Calculated properties

LDA predicts that WC-type HfS (remark: without LO-TO splitting) has a top zone-centre optical mode of 334 cm⁻¹.
rSCAN predicts that rock-salt ZrC (space group Fm-3m) has a N(E) within ~0.2 eV of EF of 0.135 states/eV per atom.
MACE-MPA-0 (machine-learned potential) gives Sr2HfTiO6 (space group P4/mmm) (-1.5% biaxial strain in the (001) plane) an average volume per atom of 12.9 Å³/atom.
r2SCAN+rVV10 gives orthorhombic CHfNTi3 (space group Amm2) a N(E) within ~0.2 eV of EF of 0.497 states/eV per atom.
GGA-PBEsol predicts that trigonal C2SiW (space group P3m1) (+2.25% biaxial strain parallel to (0001), zero out-of-plane strain) has a softest optical mode frequency at q = 0 (negative if unstable) of 152.6 cm⁻¹.
MACE-MPA-0 (machine-learned potential) predicts that trigonal GeSi (space group P3m1) has a B0 of 77 GPa.
GGA-PBE gives monoclinic AgCoCu2 (space group C2/m) a total magnetic moment per atom of 0.40 μB/atom.
MACE-MPA-0 (machine-learned potential) predicts that monoclinic GaInN4Y2 (space group P2/m) has a B0 of 145 GPa.